Computed values

| Formula | System | Method | Remark | Result |
|---|---|---|---|---|
| gaseous Ru(acac)(cod)⁻ | singlet, anion of: (acetylacetonato)(1,5-cyclooctadiene)ruthenium | ωB97X-D3(BJ) | - | Hirshfeld charge on Ru 0.30 e; sum of Hirshfeld atomic charges over the acetylacetonate ligand -0.45 e; Hirshfeld charge on the 1,5-cyclooctadiene ligand -0.85 e |
| gaseous Ru(CO)4(CNMe)⁺ | doublet, cation of: tetracarbonyl(methyl isocyanide)ruthenium | ωB97X-D3(BJ) | - | Hirshfeld charge on Ru 0.30 e; lowest net charge of one carbonyl ligand from Hirshfeld population analysis 0.08 e; Hirshfeld charge of the most positive CO ligand 0.11 e; Hirshfeld charge on the methyl isocyanide ligand 0.30 e; Hirshfeld atomic spin population of ruthenium 0.65; min. Hirshfeld spin on one CO ligand 0.06 |
| gaseous Ru(CO)2(NH3)⁻ | doublet, anion of: amminedicarbonylruthenium | ωB97X-D3(BJ) | - | Hirshfeld charge on Ru -0.30 e; Hirshfeld charge per carbonyl ligand -0.41 e; stockholder (Hirshfeld) charge on the ammine group 0.12 e; Hirshfeld atomic spin population of ruthenium 0.68; min. Hirshfeld spin on one CO ligand 0.07; maximum Hirshfeld spin population on a single CO ligand 0.18 |
| gaseous Ru(EtCp)Me⁻ | doublet, anion of: (ethylcyclopentadienyl)(methyl)ruthenium | ωB97X-D3(BJ) | a ground state's spin is unsure | Hirshfeld charge on Ru 0.12 e; EtCp ligand charge (Hirshfeld) -0.70 e; Hirshfeld charge of the methyl ligand -0.42 e; Hirshfeld atomic spin population of ruthenium 0.85; Hirshfeld spin population on the ethylcyclopentadienyl ligand 0.10; net Hirshfeld spin population (α − β) on Me 0.05 |
| gaseous RuCpH(CO)⁺ | doublet, cation of: carbonyl(cyclopentadienyl)hydridoruthenium | ωB97X-D3(BJ) | - | Hirshfeld charge on Ru 0.52 e; Hirshfeld fragment charge of Cp 0.40 e; Hirshfeld atomic charge of the terminal H on the Ru centre -0.02 e; Hirshfeld charge on the CO ligand 0.10 e; Hirshfeld atomic spin population of ruthenium 0.77; Hirshfeld spin population on the Cp ligand 0.15 |
| gaseous RuEt(CO)2⁻ | singlet, anion of: dicarbonyl(ethyl)ruthenium | ωB97X-D3(BJ) | - | Hirshfeld charge on Ru 0.01 e; ethyl ligand charge (Hirshfeld) -0.33 e; lowest net charge of one carbonyl ligand from Hirshfeld population analysis -0.36 e; Hirshfeld charge of the most positive CO ligand -0.31 e |
| gaseous Ru(Me-amd)⁻ | quintet, anion of: (N,N'-dimethylacetamidinato)ruthenium | ωB97X-D3(BJ) | - | Hirshfeld charge on Ru -0.45 e; Hirshfeld charge on the N,N'-dimethylacetamidinato ligand -0.55 e; Hirshfeld atomic spin population of ruthenium 3.78; Hirshfeld spin population on the N,N'-dimethylacetamidinato ligand 0.22 |
| gaseous Ru(CO)2⁻ | doublet, anion of: dicarbonylruthenium | ωB97X-D3(BJ) | - | Hirshfeld charge on Ru -0.09 e; Hirshfeld charge per carbonyl ligand -0.46 e; Hirshfeld atomic spin population of ruthenium 1.08; Hirshfeld spin per CO -0.04 |
| gaseous Ru(CO)2⁺ | doublet, cation of: dicarbonylruthenium | ωB97X-D3(BJ) | - | Hirshfeld charge on Ru 0.72 e; Hirshfeld charge per carbonyl ligand 0.14 e; Hirshfeld atomic spin population of ruthenium 0.99; Hirshfeld spin per CO 0.01 |
| gaseous RuF2(NH2) | name: amidodifluororuthenium | ωB97X-D3(BJ) | a ground state's spin is unsure | Hirshfeld charge on Ru 0.63 e; q_Hirshfeld per F atom -0.30 e; net Hirshfeld charge on the amido (NH2) group -0.01 e; Hirshfeld atomic spin population of ruthenium 0.98; Hirshfeld spin population on each F atom 0.01; Hirshfeld Nα − Nβ for the amido ligand 0.01 |
| gaseous RuH⁺ | quintet, cation of: ruthenium monohydride | ωB97X-D3(BJ) | a ground state's spin is unsure | Hirshfeld charge on Ru 1.00 e; Hirshfeld charge on H 0.00 e; Hirshfeld atomic spin population of ruthenium 3.81; Hirshfeld atomic spin population of hydrogen 0.18 |
| gaseous RuO2(OH)2⁻ | doublet, anion of: dihydroxodioxoruthenium | ωB97X-D3(BJ) | - | Hirshfeld charge on Ru 0.61 e; Hirshfeld charge per terminal O on the central Ru atom -0.49 e; lowest charge on any coordinated OH group from Hirshfeld population analysis -0.33 e; most positive Hirshfeld fragment charge of a hydroxo (OH) ligand -0.31 e; Hirshfeld atomic spin population of ruthenium 0.53; Hirshfeld spin population on each terminal O atom bonded to the central Ru 0.23 |